Calculated properties

Σ5(210) CSL boundary in Rh decorated with F at interstice no. 1 | DFT (r2SCAN) | average segregation energy per defect: -1.56 eV | GB excess volume: 0.798 Å | specific resistance AR: 0.4881 fΩ m²
a-Ti0.33(Si,Ge)0.67/Si0.5Ge0.5 interface model 3 with P_Ge in plane 2 (site 3, first shell of 1 Ge and 3 Si) | HSE06+SOC | impurity segregation energy from the bulk: -0.947 eV | change in electron Schottky barrier height: -0.616 eV
a (10-11) grain boundary in Ru with S in hole 1 and S for its tight atom | r2SCAN (our DFT code, relaxing) | average segregation energy per defect: -1.25 eV | grain boundary formation energy: -2.44 J/m2 | GB excess volume: 2.13 Å | specific resistance AR: 1.304 fΩ m²
Ga for Si in plane 5 (site 2, with 4 Si as neighbours) at a contact of amorphous Ti0.50Si0.50 on Si, sample 1 | HSE06+SOC | impurity segregation energy from the bulk: -0.807 eV | change in electron Schottky barrier height: 0.856 eV
Σ11(332) grain boundary in Cu with S for its roomy atom and its tight atom taken out | PET-MAD (a learned potential) | average segregation energy per defect: -0.646 eV | GB excess volume: 0.769 Å
Ru (11-23) GB + O interstitial (site #3) | PET-MAD (a learned potential) | average segregation energy per defect: -1.75 eV | grain boundary formation energy: 0.611 J/m2 | GB excess volume: 0.418 Å
a Σ17(410) grain boundary in Cu with O in hole 1 | PET-MAD (a learned potential, grain ang: 18, relaxed ang: 14) | average segregation energy per defect: -1.04 eV | grain boundary formation energy: 0.328 J/m2 | GB excess volume: 0.568 Å
elementary gallium diffusion step from O to O past Si⁴⁺ at the interface of SiO2 with (001)-oriented silicon (structural model A, site 30, Si-O-Si bridges of 161° and 154°) | PET-MAD (a learned potential) | reaction energy of the hop: -0.00818 eV | migration barrier: 0.119 eV
O hopping along Si⁰-Si¹⁺-O at a Si(001)/SiO2 interface, model A (entry 29: Si-Si 2.37 Å, Si-O-Si 141°) at -3.0% strain | PET-MAD (a learned potential) | reaction energy of the hop: 4.65 eV | migration barrier: 4.85 eV
Ru (10-11) GB + F interstitial (site #3) | LDA (CP2K, on a learned potential's structure) | specific resistance AR: 0.8795 fΩ m²
S for Ge in plane 1 (site 4, with 2 Ti and 3 Ge as neighbours) at a contact of amorphous Ti0.50Ge0.50 on Ge, sample 3 | PET-MAD (a learned potential, unrelaxed) | impurity segregation energy from the bulk: -1.61 eV
O adsorbed on a Pt/Ir/Pt(111) sandwich structure strained by -2.7% | PET-MAD (a learned potential) | adsorption energy of atomic oxygen at 1/4 monolayer coverage: -2.00 eV | differential E_ad of O (θ from 1/4 to 1/2 ML): -1.23 eV | differential O adsorption energy from 1/2 to 1 ML: 0.112 eV | vertical vibrational frequency of oxygen at a coverage of 1/4 monolayer: 484 cm⁻¹
C_Si in the film at the a-Ni0.50Si0.50/Si interface (sample 3, site 2, neighbors: 3 Ni, 2 Si) | a tunnelling model on r2SCAN (VASP, relaxed) | decimal logarithm of the specific contact resistivity in ohm cm²: -8.90
Ga dopant occupying the Ge position surrounded by 8 Ti and 1 Si within amorphous Ti0.50(Si,Ge)0.50 in contact with Si0.5Ge0.5 (site 13 of sample 3) | a tunnelling model on r2SCAN (VASP, relaxed) | decimal logarithm of the specific contact resistivity in ohm cm²: -9.01
a-Ti0.62(Si,Ge)0.38/Si0.5Ge0.5 contact sample #4 with Si-site As (plane 2, site #3, neighbors 2 × Ti, 1 × Ge, 3 × Si) | HSE06+SOC | impurity segregation energy from the bulk: -0.375 eV | change in electron Schottky barrier height: -0.185 eV
O adsorbed on a W/Ru/W(110) sandwich structure strained by -1.3% | PET-MAD (a learned potential) | adsorption energy of atomic oxygen at 1/4 monolayer coverage: -6.04 eV | differential E_ad of O (θ from 1/4 to 1/2 ML): -5.06 eV | differential O adsorption energy from 1/2 to 1 ML: -4.47 eV | vertical vibrational frequency of oxygen at a coverage of 1/4 monolayer: 512 cm⁻¹